## In-Ga-Zn oxide (amorphous, 3:2:1 metal atomic ratio), H atom (neighbours Ga at 1.51 Å (which has 3 O); nearest O at 2.65 and 2.67 Å; H at 2.10 Å) at an O vacancy holding two H (charge 0; as two H on metals; the missing O was bonded to 1 In and 2 Ga; nearest metals Ga at 2.1 Å, In at 2.1 Å, Ga at 2.4 Å, Ga at 3.2 Å and In at 3.7 Å)
HSE06 on r2SCAN geometries results
remark: such values missed their lab check, which had only other elements; a learned potential made the glass
quadrupole coupling C_Q of ²H: 0.086 MHz
field-gradient asymmetry η: 0.04

## non-crystalline Ga-Zn oxide of metal composition Ga:Zn = 1:2, H atom (neighbours Zn at 1.60 Å (which has 3 O), Zn at 1.67 Å (3 O); nearest O at 2.58 and 2.85 Å) at interstitial H (charge -1; as H on metal; nearest metals Zn at 1.6 Å, Zn at 1.7 Å, Ga at 2.7 Å, Zn at 3.0 Å and Ga at 3.5 Å)
HSE06 on r2SCAN geometries results
remark: such values missed their lab check, which had only other elements; a learned potential made the glass; usually not the lowest form at this charge; includes a lasting rearrangement of the glass
quadrupole coupling C_Q of ²H: 0.069 MHz
field-gradient asymmetry η: 0.59

## In-Ga-Zn oxide (amorphous, 2:1:3 metal atomic ratio), H atom (of a hydroxyl; nearest O at 0.994 and 1.72 Å; its O has In at 2.15 Å (which has 6 O), In at 2.17 Å (5 O), In at 2.40 Å (6 O)) at interstitial H (charge +1; as a hydroxyl; nearest metals In at 2.6 Å, Ga at 2.6 Å, In at 2.7 Å, In at 3.1 Å and In at 3.2 Å)
LAK on r2SCAN geometries results
remark: such values missed their lab check, which had only other elements; a learned potential made the glass; includes a lasting rearrangement of the glass
quadrupole coupling C_Q of ²H: 0.205 MHz
field-gradient asymmetry η: 0.06

## non-crystalline In-Zn oxide of metal composition In:Zn = 2:1, H atom (neighbours In at 1.74 Å (which has 3 O), In at 2.30 Å (4 O); nearest O at 2.74 and 2.82 Å) at an O vacancy holding one H (charge -1; as H on metal; the missing O was bonded to 3 In; nearest metals In at 1.8 Å, In at 2.1 Å, In at 2.7 Å, In at 3.5 Å and In at 3.6 Å)
r2SCAN results
remark: such values missed their lab check, which had only other elements; a learned potential made the glass; it may ionize in a larger cell; metals trap two of the electrons, and in HSE06 such forms are almost never as stable as charge +1
quadrupole coupling C_Q of ²H: 0.067 MHz
field-gradient asymmetry η: 0.08

## In-Ga-Zn oxide (amorphous, 2:1:2 metal atomic ratio), H atom (neighbours Zn at 1.54 Å (which has 3 O); nearest O at 2.96 and 2.96 Å) at an O vacancy with one H 2.2 Å away (charge -1; as H on metal; the missing O was bonded to 1 In and 3 Zn; the metals nearest to the vacant site are Zn at 1.5 Å, In at 1.9 Å, Zn at 2.4 Å, Zn at 2.5 Å and Zn at 3.7 Å)
HSE06 on r2SCAN geometries results
remark: such values missed their lab check, which had only other elements; a learned potential made the glass; metals trap two of the electrons, and in HSE06 such forms are almost never as stable as charge +1
quadrupole coupling C_Q of ²H: 0.071 MHz
field-gradient asymmetry η: 0.01

## amorphous In-Zn oxide (In:Zn = 1:2), H atom (of a hydroxyl; nearest O at 0.995 and 1.67 Å; its O has Zn at 2.09 Å (which has 5 O), In at 2.15 Å (5 O), In at 2.16 Å (5 O)) at interstitial H (charge -1; as a hydroxyl; nearest metals Zn at 2.2 Å, Zn at 2.5 Å, Zn at 2.6 Å, In at 2.8 Å and In at 2.9 Å)
LAK on r2SCAN geometries results
remark: such values missed their lab check, which had only other elements; a learned potential made the glass; it may ionize in a larger cell; metals trap two of the electrons, and in HSE06 such forms are almost never as stable as charge +1
quadrupole coupling C_Q of ²H: 0.199 MHz
field-gradient asymmetry η: 0.08

## non-crystalline In-Zn oxide of metal composition In:Zn = 1:1, H atom (of a hydroxyl; nearest O at 0.978 and 1.99 Å; its O has Zn at 2.01 Å (which has 4 O), Zn at 2.07 Å (5 O), In at 2.48 Å (5 O)) at interstitial H (charge -1; as a hydroxyl; nearest metals Zn at 2.4 Å, Zn at 2.5 Å, Zn at 2.8 Å, Zn at 2.8 Å and Zn at 2.8 Å)
LAK on r2SCAN geometries results
remark: such values missed their lab check, which had only other elements; a learned potential made the glass; it may ionize in a larger cell; metals trap two of the electrons, and in HSE06 such forms are almost never as stable as charge +1
quadrupole coupling C_Q of ²H: 0.258 MHz
field-gradient asymmetry η: 0.01

## amorphous InGaZnO4 of low density (5.53 g/cm³), H atom (of a hydroxyl; nearest O at 0.973 and 2.20 Å; its O has Zn at 1.96 Å (which has 5 O), Ga at 2.10 Å (5 O), Zn at 2.40 Å (5 O)) at interstitial H (charge +1; as a hydroxyl; nearest metals Zn at 2.4 Å, Ga at 2.7 Å, Zn at 2.8 Å, Ga at 2.8 Å and Zn at 2.9 Å)
LAK on r2SCAN geometries results
remark: such values missed their lab check, which had only other elements; a learned potential made the glass
quadrupole coupling C_Q of ²H: 0.275 MHz
field-gradient asymmetry η: 0.06

## non-crystalline Ga-Zn oxide of metal composition Ga:Zn = 2:1, H atom (neighbours Ga at 1.69 Å (which has 4 O), Ga at 1.76 Å (4 O); nearest O at 2.39 and 2.39 Å) at interstitial H (charge -1; as H on metal; nearest metals Ga at 1.7 Å, Ga at 1.8 Å, Zn at 2.7 Å, Zn at 3.0 Å and Ga at 3.1 Å)
HSE06 on r2SCAN geometries results
remark: such values missed their lab check, which had only other elements; a learned potential made the glass; usually not the lowest form at this charge
quadrupole coupling C_Q of ²H: 0.061 MHz
field-gradient asymmetry η: 0.51

## In-Ga-Zn oxide (amorphous, 3:1:2 metal atomic ratio), H atom (neighbours In at 1.70 Å (which has 4 O), Zn at 1.81 Å (5 O), In at 2.41 Å (4 O); nearest O at 2.17 and 2.50 Å) at an O vacancy with one H 2.3 Å away (charge -1; as H on metal; the missing O was bonded to 3 In and 1 Ga; the metals nearest to the vacant site are Ga at 1.8 Å, In at 2.1 Å, In at 2.3 Å, In at 2.7 Å and Zn at 3.0 Å)
LAK on r2SCAN geometries results
remark: such values missed their lab check, which had only other elements; a learned potential made the glass; the structure isn't a minimum in HSE06; it may ionize in a larger cell; metals trap two of the electrons, and in HSE06 such forms are almost never as stable as charge +1
quadrupole coupling C_Q of ²H: 0.086 MHz
field-gradient asymmetry η: 0.27

## non-crystalline In-Zn oxide of metal composition In:Zn = 5:1, H atom (of a hydroxyl; nearest O at 0.984 and 1.91 Å; its O has In at 2.23 Å (which has 6 O), In at 2.26 Å (5 O), In at 2.28 Å (5 O)) at interstitial H (charge +1; as a hydroxyl; nearest metals In at 2.4 Å, In at 2.6 Å, Zn at 2.8 Å, In at 2.8 Å and In at 2.8 Å)
HSE06 on r2SCAN geometries results
remark: such values missed their lab check, which had only other elements; a learned potential made the glass
quadrupole coupling C_Q of ²H: 0.242 MHz
field-gradient asymmetry η: 0.06

## non-crystalline In-Ga oxide of metal composition In:Ga = 1:2, H atom (of a hydroxyl; nearest O at 0.973 and 2.21 Å; its O has Ga at 1.95 Å (which has 5 O), Ga at 2.06 Å (5 O), In at 2.39 Å (6 O)) at interstitial H (charge +1; as a hydroxyl; nearest metals Ga at 2.3 Å, Ga at 2.4 Å, In at 2.8 Å, Ga at 3.0 Å and Ga at 3.0 Å)
HSE06 on r2SCAN geometries results
remark: such values missed their lab check, which had only other elements; a learned potential made the glass
quadrupole coupling C_Q of ²H: 0.279 MHz
field-gradient asymmetry η: 0.08

## amorphous In-Ga-Zn oxide (In:Ga:Zn = 2:3:1), H atom (of a hydroxyl; nearest O at 0.974 and 2.01 Å; its O has Zn at 1.97 Å (which has 4 O), In at 2.14 Å (5 O), In at 2.55 Å (6 O)) at interstitial H (charge +1; as a hydroxyl; nearest metals Zn at 2.3 Å, Ga at 2.6 Å, In at 2.6 Å, In at 2.7 Å and Ga at 2.9 Å)
HSE06 on r2SCAN geometries results
remark: such values missed their lab check, which had only other elements; a learned potential made the glass
quadrupole coupling C_Q of ²H: 0.269 MHz
field-gradient asymmetry η: 0.04

## amorphous Ga-Zn oxide (Ga:Zn = 5:1), H atom (of a hydroxyl; nearest O at 0.974 and 1.92 Å; its O has Ga at 1.99 Å (which has 5 O), Zn at 2.09 Å (5 O)) at interstitial H (charge -1; as a hydroxyl; nearest metals Ga at 2.5 Å, Ga at 2.5 Å, Ga at 2.5 Å, Zn at 2.6 Å and Ga at 3.2 Å)
r2SCAN results
remark: such values missed their lab check, which had only other elements; a learned potential made the glass; metals trap two of the electrons
quadrupole coupling C_Q of ²H: 0.265 MHz
field-gradient asymmetry η: 0.02

## amorphous In2O3, H atom (neighbours In at 1.88 Å (which has 4 O), In at 1.93 Å (5 O); nearest O at 2.67 and 2.71 Å) at an O vacancy holding one H (charge +1; as H on metal; the missing O was bonded to 4 In; nearest metals In at 1.9 Å, In at 2.2 Å, In at 2.2 Å, In at 2.7 Å and In at 3.4 Å)
HSE06 on r2SCAN geometries results
remark: such values missed their lab check, which had only other elements; a learned potential made the glass
quadrupole coupling C_Q of ²H: 0.057 MHz
field-gradient asymmetry η: 0.27

## amorphous-phase Ga2O3, H atom (of a hydroxyl; nearest O at 0.979 and 1.84 Å; its O has Ga at 1.88 Å (which has 4 O), Ga at 1.93 Å (5 O)) at an O vacancy holding two H (charge +2; as one H on metal and a hydroxyl; the missing O was bonded to 3 Ga; nearest metals Ga at 1.9 Å, Ga at 2.3 Å, Ga at 2.5 Å, Ga at 2.7 Å and Ga at 2.9 Å)
r2SCAN results
remark: such values missed their lab check, which had only other elements; a learned potential made the glass
quadrupole coupling C_Q of ²H: 0.247 MHz
field-gradient asymmetry η: 0.10

## In-Ga-Zn oxide (amorphous, 4:1:1 metal atomic ratio), H atom (neighbours In at 1.84 Å (which has 5 O), In at 2.00 Å (5 O); nearest O at 2.66 and 2.83 Å) at an O vacancy holding one H (charge +1; as H on metal; the missing O was bonded to 3 In; nearest metals In at 2.1 Å, In at 2.2 Å, In at 2.9 Å, In at 3.7 Å and In at 3.7 Å)
HSE06 on r2SCAN geometries results
remark: such values missed their lab check, which had only other elements; a learned potential made the glass; the sign means little, as η is near 1
quadrupole coupling C_Q of ²H: 0.039 MHz
field-gradient asymmetry η: 0.90

## amorphous In-Ga oxide (In:Ga = 3:1), H atom (of a hydroxyl; nearest O at 0.991 and 1.64 Å; its O has Ga at 1.88 Å (which has 5 O), In at 2.16 Å (6 O), In at 2.63 Å (6 O)) at interstitial H (charge -1; as a hydroxyl; nearest metals Ga at 2.3 Å, Ga at 2.4 Å, In at 2.8 Å, In at 3.0 Å and In at 3.1 Å)
LAK on r2SCAN geometries results
remark: such values missed their lab check, which had only other elements; a learned potential made the glass; it may ionize in a larger cell; metals trap two of the electrons, and in HSE06 such forms are almost never as stable as charge +1
quadrupole coupling C_Q of ²H: 0.206 MHz
field-gradient asymmetry η: 0.10

## non-crystalline In-Ga oxide of metal composition In:Ga = 1:1, H atom (neighbours Ga at 1.70 Å (which has 2 O), In at 2.14 Å (5 O); nearest O at 2.39 and 2.70 Å) at an O vacancy holding one H (charge -1; as H on metal; the missing O was bonded to 3 In and 1 Ga; nearest metals Ga at 1.5 Å, In at 2.4 Å, In at 2.4 Å, In at 2.5 Å and Ga at 3.6 Å)
HSE06 on r2SCAN geometries results
remark: such values missed their lab check, which had only other elements; a learned potential made the glass; it may ionize in a larger cell; metals trap two of the electrons, and in HSE06 such forms are almost never as stable as charge +1
quadrupole coupling C_Q of ²H: 0.057 MHz
field-gradient asymmetry η: 0.10

## non-crystalline In-Ga oxide of metal composition In:Ga = 2:1, H atom (neighbours In at 1.86 Å (which has 6 O), In at 2.11 Å (3 O); nearest O at 2.47 and 2.62 Å) at an O vacancy with one H 2.6 Å away (charge -1; as H on metal; the missing O was bonded to 2 In and 1 Ga; the metals nearest to the vacant site are In at 1.4 Å, In at 1.9 Å, Ga at 2.2 Å, In at 3.4 Å and In at 3.4 Å)
HSE06 on r2SCAN geometries results
remark: such values missed their lab check, which had only other elements; a learned potential made the glass; metals trap two of the electrons, and in HSE06 such forms are almost never as stable as charge +1
quadrupole coupling C_Q of ²H: 0.042 MHz
field-gradient asymmetry η: 0.20

## amorphous Ga-Zn oxide (Ga:Zn = 1:5), H atom (neighbours Zn at 1.67 Å (which has 3 O), Zn at 1.76 Å (3 O); nearest O at 2.90 and 3.04 Å) at an O vacancy holding two H (charge +2; as one H on metal and a hydroxyl; the missing O was bonded to 4 Zn; nearest metals Zn at 1.9 Å, Zn at 1.9 Å, Zn at 2.3 Å, Zn at 2.9 Å and Zn at 3.1 Å)
HSE06 on r2SCAN geometries results
remark: such values missed their lab check, which had only other elements; a learned potential made the glass
quadrupole coupling C_Q of ²H: 0.048 MHz
field-gradient asymmetry η: 0.69

## In-Ga-Zn oxide (amorphous, 1:4:1 metal atomic ratio), H atom (neighbours Ga at 1.56 Å (which has 3 O), In at 2.15 Å (5 O); nearest O at 2.69 and 2.75 Å; H at 2.28 Å) at an O vacancy holding two H (charge 0; as two H on metals; the missing O was bonded to 3 Ga; nearest metals Ga at 2.1 Å, Ga at 2.3 Å, Ga at 2.9 Å, Zn at 3.0 Å and Ga at 3.2 Å)
LAK on r2SCAN geometries results
remark: such values missed their lab check, which had only other elements; a learned potential made the glass; includes a lasting rearrangement of the glass
quadrupole coupling C_Q of ²H: 0.090 MHz
field-gradient asymmetry η: 0.09

## non-crystalline Ga-Zn oxide of metal composition Ga:Zn = 1:1, H atom (of a hydroxyl; nearest O at 0.996 and 1.59 Å; its O has Ga at 1.83 Å (which has 4 O), Zn at 1.95 Å (4 O)) at interstitial H (charge -1; as a hydroxyl; nearest metals Ga at 2.4 Å, Zn at 2.5 Å, Zn at 2.5 Å, Ga at 2.8 Å and Ga at 3.0 Å)
HSE06 on r2SCAN geometries results
remark: such values missed their lab check, which had only other elements; a learned potential made the glass; metals trap two of the electrons
quadrupole coupling C_Q of ²H: 0.196 MHz
field-gradient asymmetry η: 0.15

## In-Ga-Zn oxide (amorphous, 1:3:6 metal atomic ratio), H atom (neighbours Zn at 1.57 Å (which has 3 O), Zn at 1.88 Å (4 O); nearest O at 2.35 and 2.83 Å) at interstitial H (charge -1; as H on metal; nearest metals Zn at 1.6 Å, Zn at 1.9 Å, Zn at 2.7 Å, Ga at 2.9 Å and Zn at 3.3 Å)
LAK on r2SCAN geometries results
remark: such values missed their lab check, which had only other elements; a learned potential made the glass; usually not the lowest form at this charge; includes a lasting rearrangement of the glass
quadrupole coupling C_Q of ²H: 0.068 MHz
field-gradient asymmetry η: 0.32

## amorphous In-Zn oxide (In:Zn = 1:5), H atom (of a hydroxyl; nearest O at 0.997 and 1.69 Å; its O has Zn at 2.01 Å (which has 4 O), Zn at 2.10 Å (4 O), In at 2.15 Å (5 O)) at interstitial H (charge +1; as a hydroxyl; nearest metals Zn at 2.4 Å, Zn at 2.4 Å, Zn at 2.5 Å, Zn at 2.6 Å and Zn at 2.7 Å)
r2SCAN results
remark: such values missed their lab check, which had only other elements; a learned potential made the glass; includes a lasting rearrangement of the glass
quadrupole coupling C_Q of ²H: 0.202 MHz
field-gradient asymmetry η: 0.03

## non-crystalline In-Zn oxide of metal composition In:Zn = 1:3, H atom (neighbours Zn at 1.67 Å (which has 3 O), Zn at 1.74 Å (2 O); nearest O at 2.88 and 2.91 Å) at an O vacancy holding two H (charge 0; as two H on metals; the missing O was bonded to 4 Zn; nearest metals Zn at 1.7 Å, Zn at 2.0 Å, Zn at 2.5 Å, Zn at 3.1 Å and Zn at 3.4 Å)
r2SCAN results
remark: such values missed their lab check, which had only other elements; a learned potential made the glass; includes a lasting rearrangement of the glass
quadrupole coupling C_Q of ²H: 0.044 MHz
field-gradient asymmetry η: 0.83

## In-Ga-Zn oxide (amorphous, 3:1:1 metal atomic ratio), H atom (of a hydroxyl; nearest O at 0.967 and 2.41 Å; its O has In at 2.27 Å (which has 5 O), In at 2.28 Å (5 O), In at 2.29 Å (6 O)) at interstitial H (charge +1; as a hydroxyl; nearest metals In at 2.5 Å, Ga at 2.6 Å, In at 2.7 Å, In at 2.7 Å and In at 2.7 Å)
r2SCAN results
remark: such values missed their lab check, which had only other elements; a learned potential made the glass
quadrupole coupling C_Q of ²H: 0.302 MHz
field-gradient asymmetry η: 0.04

## In-Ga-Zn oxide (amorphous, 1:3:2 metal atomic ratio), H atom (of a hydroxyl; nearest O at 0.965 and 2.18 Å; its O has Zn at 2.00 Å (which has 5 O), In at 2.26 Å (4 O)) at interstitial H (charge -1; as a hydroxyl; nearest metals Ga at 2.4 Å, Zn at 2.4 Å, In at 2.7 Å, Ga at 3.0 Å and Ga at 3.0 Å)
LAK on r2SCAN geometries results
remark: such values missed their lab check, which had only other elements; a learned potential made the glass; metals trap two of the electrons, and in HSE06 such forms are almost never as stable as charge +1
quadrupole coupling C_Q of ²H: 0.301 MHz
field-gradient asymmetry η: 0.02

## amorphous In-Ga-Zn oxide (In:Ga:Zn = 10:1:1), H atom (neighbours Ga at 1.55 Å (which has 3 O); nearest O at 2.75 and 2.77 Å) at an O vacancy holding one H (charge -1; as H on metal; the missing O was bonded to 2 In and 1 Ga; nearest metals In at 1.6 Å, In at 2.1 Å, Ga at 2.4 Å, Zn at 3.6 Å and In at 3.9 Å)
HSE06 on r2SCAN geometries results
remark: such values missed their lab check, which had only other elements; a learned potential made the glass; it may ionize in a larger cell; metals trap two of the electrons, and in HSE06 such forms are almost never as stable as charge +1
quadrupole coupling C_Q of ²H: 0.078 MHz
field-gradient asymmetry η: 0.02

## In-Ga-Zn oxide (amorphous, 5:1:3 metal atomic ratio), H atom (neighbours Ga at 1.65 Å (which has 3 O), Zn at 1.74 Å (3 O); nearest O at 2.56 and 2.68 Å) at an O vacancy holding one H (charge +1; as H on metal; the missing O was bonded to 1 In, 1 Ga and 1 Zn; nearest metals Ga at 1.7 Å, Zn at 1.8 Å, In at 2.3 Å, Zn at 3.4 Å and In at 3.5 Å)
r2SCAN results
remark: such values missed their lab check, which had only other elements; a learned potential made the glass
quadrupole coupling C_Q of ²H: 0.070 MHz
field-gradient asymmetry η: 0.47

## In-Ga-Zn oxide (amorphous, 5:1:6 metal atomic ratio), H atom (neighbours Zn at 1.74 Å (which has 3 O), Zn at 1.75 Å (3 O), Zn at 1.91 Å (3 O); nearest O at 2.73 and 2.82 Å) at an O vacancy holding one H (charge +1; as H on metal; the missing O was bonded to 4 Zn; nearest metals Zn at 1.9 Å, Zn at 1.9 Å, Zn at 1.9 Å, Zn at 2.2 Å and Ga at 3.4 Å)
LAK on r2SCAN geometries results
remark: such values missed their lab check, which had only other elements; a learned potential made the glass
quadrupole coupling C_Q of ²H: -0.044 MHz
field-gradient asymmetry η: 0.54

## In-Ga-Zn oxide (amorphous, 1:2:1 metal atomic ratio), H atom (of a hydroxyl; nearest O at 0.989 and 1.75 Å; its O has Ga at 1.84 Å (which has 4 O), Zn at 2.11 Å (5 O)) at an O vacancy holding two H (charge +2; as one H on metal and a hydroxyl; the missing O was bonded to 2 Ga and 1 Zn; nearest metals Ga at 1.7 Å, Zn at 2.1 Å, Ga at 2.9 Å, Ga at 3.1 Å and Zn at 3.3 Å)
r2SCAN results
remark: such values missed their lab check, which had only other elements; a learned potential made the glass; includes a lasting rearrangement of the glass
quadrupole coupling C_Q of ²H: 0.219 MHz
field-gradient asymmetry η: 0.12